First-principles data

## diamond (C), carbon interstitial, M_tot = 1 μ_B at q = -1, M_tot = 0 μ_B at q = -2, metastable state at q = -2
HISS results
remark: one charge would lose its carrier to a band; such values missed their lab check
emission FWHM at 0 K for hole capture in charge state -2: 0.18 eV